- Ti2PdCu (space group P4/mmm): DFT-r2SCAN shear modulus μ 53.9 GPa, E-modulus 144 GPa, Poisson's ratio ν 0.34, density 7.46 g/cm³, bulk modulus 145 GPa, elastic anisotropy index Aᵁ 1.5
- Y15Si9C (space group P63mc, no. 186): DFT-r2SCAN shear modulus μ 55.6 GPa, E-modulus 133 GPa, Poisson's ratio ν 0.20, density 4.43 g/cm³, bulk modulus 71.3 GPa, elastic anisotropy index Aᵁ 0.37
- P2Te4O13 (space group P21/c): r²SCAN+rVV10 shear modulus μ 29.3 GPa, E-modulus 73.7 GPa, Poisson's ratio ν 0.26, density 4.99 g/cm³, bulk modulus 50.3 GPa, elastic anisotropy index Aᵁ 0.60 [experimental value: density 4.9 g/cm³ (measured density)]
- C10H22Cl6Ga2Se2 (space group P-1): r²SCAN+rVV10 shear modulus μ 5.2 GPa, E-modulus 13.6 GPa, Poisson's ratio ν 0.30, density 2.11 g/cm³, bulk modulus 10.8 GPa, elastic anisotropy index Aᵁ 3.1
- Ag2SrF8 (space group I422, no. 97): DFT-r2SCAN shear modulus μ 11.3 GPa, E-modulus 30.4 GPa, Poisson's ratio ν 0.34, density 4.31 g/cm³, bulk modulus 31.7 GPa, elastic anisotropy index Aᵁ 1.7
- ZnNb6Ta (space group Pm-3, no. 200): DFT-r2SCAN shear modulus μ 54.5 GPa, E-modulus 148 GPa, Poisson's ratio ν 0.36, density 9.41 g/cm³, bulk modulus 174 GPa, elastic anisotropy index Aᵁ 0.00
- ZrSc3 (space group Imm2, no. 44): DFT-r2SCAN shear modulus μ 38.5 GPa, E-modulus 96.5 GPa, Poisson's ratio ν 0.25, density 3.86 g/cm³, bulk modulus 65.0 GPa, elastic anisotropy index Aᵁ 0.01
- SrAs2O6 (space group P-31m): DFT-r2SCAN shear modulus μ 65.7 GPa, E-modulus 168 GPa, Poisson's ratio ν 0.28, density 4.93 g/cm³, bulk modulus 117 GPa, elastic anisotropy index Aᵁ 1.4
- ZrCu2As2 (space group P-3m1): DFT-r2SCAN shear modulus μ 43.3 GPa, E-modulus 116 GPa, Poisson's ratio ν 0.34, density 7.14 g/cm³, bulk modulus 119 GPa, elastic anisotropy index Aᵁ 1.3
- In2Ca3P4 (space group Pnnm, no. 58): DFT-r2SCAN shear modulus μ 36.6 GPa, E-modulus 89.8 GPa, Poisson's ratio ν 0.23, density 3.64 g/cm³, bulk modulus 53.0 GPa, elastic anisotropy index Aᵁ 0.39
- PbFeGe3O7(OH)2·H2O (space group P21/m, no. 11): r²SCAN+U shear modulus μ 46.2 GPa, E-modulus 121 GPa, Poisson's ratio ν 0.30, density 5.31 g/cm³, bulk modulus 102 GPa, elastic anisotropy index Aᵁ 0.23
- Sc5P4Se (space group I4/m, no. 87): DFT-r2SCAN shear modulus μ 71.3 GPa, E-modulus 173 GPa, Poisson's ratio ν 0.21, density 3.72 g/cm³, bulk modulus 101 GPa, elastic anisotropy index Aᵁ 0.28
- Y5Ga6 (space group Cmmm): DFT-r2SCAN shear modulus μ 51.5 GPa, E-modulus 125 GPa, Poisson's ratio ν 0.22, density 5.64 g/cm³, bulk modulus 73.8 GPa, elastic anisotropy index Aᵁ 0.28
- FeRbSe2 (space group C2/c, no. 15): r²SCAN+rVV10 shear modulus μ 9.3 GPa, E-modulus 24.3 GPa, Poisson's ratio ν 0.30, density 4.28 g/cm³, bulk modulus 19.3 GPa, elastic anisotropy index Aᵁ 4.4
- BaMg2BiSb (space group P3m1): r²SCAN+rVV10 shear modulus μ 26.3 GPa, E-modulus 64.5 GPa, Poisson's ratio ν 0.22, density 5.21 g/cm³, bulk modulus 38.9 GPa, elastic anisotropy index Aᵁ 0.36
- C18H18CoN4O6 (space group P-1): r²SCAN+rVV10 shear modulus μ 7.9 GPa, E-modulus 21.1 GPa, Poisson's ratio ν 0.34, density 1.69 g/cm³, bulk modulus 19.3 GPa, elastic anisotropy index Aᵁ 5.3
- CuPd3Sr2Si2 (space group P3m1, no. 156): DFT-r2SCAN shear modulus μ 28.5 GPa, E-modulus 75.8 GPa, Poisson's ratio ν 0.33, density 6.12 g/cm³, bulk modulus 71.3 GPa, elastic anisotropy index Aᵁ 1.0
- Ga2Ir4SrGe4 (space group I-42m, no. 121): DFT-r2SCAN shear modulus μ 88.0 GPa, E-modulus 221 GPa, Poisson's ratio ν 0.26, density 10.7 g/cm³, bulk modulus 150 GPa, elastic anisotropy index Aᵁ 0.29
- Nb3Ti3Ge2 (space group R32, no. 155): DFT-r2SCAN shear modulus μ 58.3 GPa, E-modulus 155 GPa, Poisson's ratio ν 0.33, density 7.13 g/cm³, bulk modulus 155 GPa, elastic anisotropy index Aᵁ 0.43
- CrMg2SrN4 (space group Pmn21, no. 31): DFT-r2SCAN shear modulus μ 45.1 GPa, E-modulus 119 GPa, Poisson's ratio ν 0.32, density 3.72 g/cm³, bulk modulus 106 GPa, elastic anisotropy index Aᵁ 1.5
- V2Bi4O11 (space group P-1, no. 2): DFT-r2SCAN shear modulus μ 38.9 GPa, E-modulus 94.0 GPa, Poisson's ratio ν 0.21, density 7.41 g/cm³, bulk modulus 51.2 GPa, elastic anisotropy index Aᵁ 0.54
- PtRuWV (space group Pmmm, no. 47): DFT-r2SCAN shear modulus μ 148 GPa, E-modulus 380 GPa, Poisson's ratio ν 0.29, density 15.4 g/cm³, bulk modulus 298 GPa, elastic anisotropy index Aᵁ 0.94
- Sc2VRu5B2 (space group P4/mbm): DFT-r2SCAN shear modulus μ 114 GPa, E-modulus 295 GPa, Poisson's ratio ν 0.29, density 8.54 g/cm³, bulk modulus 239 GPa, elastic anisotropy index Aᵁ 0.12
- InHg2AgS4 (space group I-42m, no. 121): r²SCAN+rVV10 shear modulus μ 13.0 GPa, E-modulus 36.4 GPa, Poisson's ratio ν 0.40, density 6.27 g/cm³, bulk modulus 62.3 GPa, elastic anisotropy index Aᵁ 1.5